Simulation summary

| Formula | Symmetry | Method | Computed band gap [eV] |
|---|---|---|---|
| Cs3Ag2MnBr9 | P-3m1 | HSE06 | 0.00 |